We ran transition-state theory on ωB97M-V//r2SCAN+rVV10 on the reaction MoCl5 → MoCl4* + Cl* on hydroxylated m-HfO2(-111) (2.3 terminal OH/nm², 2.3 bridging OH/nm²) (1.31 nm² slab cell, gas phase at 10 Pa) (remark: r2SCAN+rVV10 missed its lab check on sticking probabilities; a higher saddle may lie on the way; an unconfirmed saddle; from a constrained structure, not a true saddle; includes a rearrangement of the surface; other bonds change too; the saddle covers only part of the step; the saddle may be that of another motion) and found that its Arrhenius activation energy for reaction from the adsorbed state (250 °C) is 0.22 eV, its log10 of the rate constant from the adsorbed state in s⁻¹ at 250 °C is 10.5 and its log10 of the site-normalized forward reaction rate in s⁻¹ at 250 °C, treating the reaction as irreversible is 4.1.
We ran transition-state theory on r2SCAN+rVV10 on the reaction C5H7N2* + H2 → IMe + H* at a full inhibitor layer of 1,3-dimethylimidazol-2-ylidene (bound by IMe → C5H7N2* + ½ H2; 3.4 per nm²) on TiN (100), bare (1.78 nm² slab cell, gas phase at 10 Pa) (remark: this method missed its lab check on layers' densities and losses; a higher saddle may lie on the way) and found that its Arrhenius activation energy for reaction from the adsorbed state (250 °C) is 0.88 eV, its log10 of the first-order pre-exponential factor for reaction of the adsorbed species in s⁻¹ at 250 °C is 10.3, its log10 of the rate constant from the adsorbed state in s⁻¹ at 250 °C is 1.8, its base-10 logarithm of the reverse rate coefficient in s⁻¹ at 250 °C is 7.0 and its log10 of the reactive sticking probability at 250 °C is -15.0.
We ran transition-state theory on r2SCAN+rVV10 on the reaction N-H* + Hf(NMe2)4 → N-Hf(NMe2)3* + HNMe2 (Hf(NMe2)4 = tetrakis(dimethylamido)hafnium) at a full inhibitor layer of benzoic acid (bound by PhCOOH + NH2* → C7H5O2* + NH3; 4.3 per nm²) on amorphous Si3N4 with 4.3×10¹⁴ cm⁻² NH2 and 4.3×10¹⁴ cm⁻² NH (1.16 nm² slab cell, gas phase at 10 Pa) (remark: not checked against measurements; from a constrained structure, not a true saddle; its edge-sharing tetrahedra may be unusually reactive; one patch of a glass that a learned potential made; the slab has a lower form; with estimated vibrations) and found that its Arrhenius activation energy for reaction from the adsorbed state (250 °C) is 7.92 eV, its log10 of the first-order pre-exponential factor for reaction of the adsorbed species in s⁻¹ at 250 °C is 8.6, its log10 of the rate constant from the adsorbed state in s⁻¹ at 250 °C is -67.7 and its log10 of the reactive sticking probability at 250 °C is -80.6.
We ran transition-state theory on rev-vdW-DF2//r2SCAN+rVV10 on the reaction O-H* + Ru(tmm)(CO)3 → O-Ru(CO)3(tmm·H)* (Ru(tmm)(CO)3 = tricarbonyl(trimethylenemethane)ruthenium) on hydroxylated rutile SnO2(110) surface, terminal OH density 4.7 nm⁻² and bridging OH density 4.7 nm⁻² (1.29 nm² slab cell, gas phase at 10 Pa) (remark: this method missed its lab check on sticking probabilities; a lower path may exist; other bonds change too; sensitive to the slab's thickness) and found that its Arrhenius activation energy for reaction from the adsorbed state (250 °C) is 1.07 eV, its log10 of the rate constant from the adsorbed state in s⁻¹ at 250 °C is 1.9, its base-10 logarithm of the reverse rate coefficient in s⁻¹ at 250 °C is 5.9 and its log10 of the site-normalized forward reaction rate in s⁻¹ at 250 °C, treating the reaction as irreversible is -7.7.
We ran transition-state theory on rev-vdW-DF2//r2SCAN+rVV10 on the reaction MoO2Cl2 → MoO2Cl* + Cl* at a full inhibitor layer of ethanol (bound by EtOH → C2H5O* + H*; 5.1 per nm²) on clean C54-TiSi2(001) (1.57 nm² slab cell, gas phase at 10 Pa) (remark: not checked against measurements; from a constrained structure, not a true saddle; the slab has a lower form; the top may be a constrained point on the way into the layer; with estimated vibrations) and found that its Arrhenius activation energy for reaction from the adsorbed state (400 °C) is 0.48 eV, its base-10 logarithm of the reverse rate coefficient in s⁻¹ at 400 °C is 4.7 and its log10 of the site-normalized forward reaction rate in s⁻¹ at 400 °C, treating the reaction as irreversible is -0.8.
When the reaction MoO2(acac)* + H2 → MoHO2* + Hacac on amorphous TiO2 with 4.1 OH per nm², carrying the product of O-H* + MoO2(acac)2 → O-MoO2(acac)* + Hacac (1.46 nm² cell, gas at 10 Pa) is calculated with transition-state theory on r2SCAN+rVV10 (remark: not checked against measurements; a higher saddle may lie on the way; one patch of a glass that a learned potential made; the precursor's own reaction is doubtful), the Arrhenius activation energy for reaction from the adsorbed state (250 °C) is 1.60 eV, the log10 of the first-order pre-exponential factor for reaction of the adsorbed species in s⁻¹ at 250 °C is 11.8, the log10 of the rate constant from the adsorbed state in s⁻¹ at 250 °C is -3.7, the base-10 logarithm of the reverse rate coefficient in s⁻¹ at 250 °C is 7.1 and the log10 of the reactive sticking probability at 250 °C is -17.7.
We ran transition-state theory on optB88-vdW//r2SCAN+rVV10 on the reaction MoOCl3* + H2 → MoHOCl2* + HCl on amorphous Ta2O5 with 4.7 OH per nm², carrying the product of O-H* + MoOCl4 → O-MoOCl3* + HCl (1.27 nm² cell, gas at 10 Pa) (remark: not checked against measurements; a lower path may exist; one patch of a glass that a learned potential made; the precursor's own reaction is doubtful; the slab has a lower form) and found that its Arrhenius activation energy for reaction from the adsorbed state (250 °C) is 1.07 eV, its log10 of the rate constant from the adsorbed state in s⁻¹ at 250 °C is 0.1, its base-10 logarithm of the reverse rate coefficient in s⁻¹ at 250 °C is 8.6 and its log10 of the reactive sticking probability at 250 °C is -12.8.
We ran transition-state theory on rev-vdW-DF2//r2SCAN+rVV10 on the reaction [C4H11O3Si]H* + HfCp(NMe2)3 → [C4H11O3Si]Hf(C5H5)(NMe2)2* + HNMe2 (HfCp(NMe2)3 = (cyclopentadienyl)tris(dimethylamido)hafnium) at a full inhibitor layer of butyltrihydroxysilane (bound by Si(nBu)(OH)3 → SiC4H11O3* + ½ H2; 5.4 per nm²) on clean (110) facet of W (1.48 nm² slab cell, gas phase at 10 Pa) (remark: not checked against measurements; from a constrained structure, not a true saddle; with estimated vibrations) and found that its Arrhenius activation energy for reaction from the adsorbed state (250 °C) is 5.30 eV, its log10 of the rate constant from the adsorbed state in s⁻¹ at 250 °C is -42.9 and its log10 of the reactive sticking probability at 250 °C is -58.5.
We ran transition-state theory on optB88-vdW//r2SCAN+rVV10 on the reaction HfCl4 → HfCl3* + Cl* at a full inhibitor layer of isopropanol (bound by iPrOH → C3H7O* + ½ H2; 3.8 per nm²) on clean (0001) facet of Ru (1.57 nm² slab cell, gas phase at 10 Pa) (remark: not checked against measurements; from a constrained structure, not a true saddle; the inhibitors move aside, over an unknown barrier; the top may be a constrained point on the way into the layer; with estimated vibrations) and found that its Arrhenius activation energy for reaction from the adsorbed state (250 °C) is 0.38 eV and its base-10 logarithm of the reverse rate coefficient in s⁻¹ at 250 °C is 0.3.
When the reaction HfCl4 → HfCl3* + Cl* at a full inhibitor layer of ethanol (bound by EtOH → C2H5O* + ½ H2; 7.8 per nm²) on bare c-TaN(100) (distorted) (1.54 nm² slab cell, gas phase at 10 Pa) is calculated with transition-state theory on r2SCAN+rVV10 (remark: not checked against measurements; from a constrained structure, not a true saddle; its electronic state is in doubt; the ideal slab's distortion is peculiar to this cell; with estimated vibrations), the Arrhenius activation energy for reaction from the adsorbed state (250 °C) is 3.57 eV, the log10 of the first-order pre-exponential factor for reaction of the adsorbed species in s⁻¹ at 250 °C is 11.6, the log10 of the rate constant from the adsorbed state in s⁻¹ at 250 °C is -22.8 and the log10 of the reactive sticking probability at 250 °C is -36.8.
We ran transition-state theory on rev-vdW-DF2//r2SCAN+rVV10 on the reaction Cu(dmap)2 → C10H23CuN2O2* + H* (by C-H scission; Cu(dmap)2 = bis(1-dimethylamino-2-propoxo)copper) on clean (111) facet of Cu (1.48 nm² slab cell, gas phase at 10 Pa) (remark: this method missed its lab check on sticking probabilities; a lower, reacted state exists; with estimated vibrations) and found that its Arrhenius activation energy for reaction from the adsorbed state (250 °C) is 0.92 eV, its log10 of the rate constant from the adsorbed state in s⁻¹ at 250 °C is 4.0, its base-10 logarithm of the reverse rate coefficient in s⁻¹ at 250 °C is 7.9 and its log10 of the reactive sticking probability at 250 °C is 0.0.
We ran transition-state theory on ωB97M-V//r2SCAN+rVV10 on the reaction N-H* + Hf(NEtMe)4 → N-Hf(NEtMe)3* + HNEtMe (Hf(NEtMe)4 = tetrakis(ethylmethylamido)hafnium) on NH2-covered SiO2(101) in the α-cristobalite phase with an areal density of 4.9 NH2/nm² (1.63 nm² slab cell, gas phase at 10 Pa) (remark: r2SCAN+rVV10 missed its lab check on sticking probabilities; the slab has a lower form; the surface is metastable, as it has a lower form) and found that its Arrhenius activation energy for reaction from the adsorbed state (250 °C) is 0.45 eV, its log10 of the rate constant from the adsorbed state in s⁻¹ at 250 °C is 7.9, its base-10 logarithm of the reverse rate coefficient in s⁻¹ at 250 °C is 5.6 and its log10 of the reactive sticking probability at 250 °C is -4.6.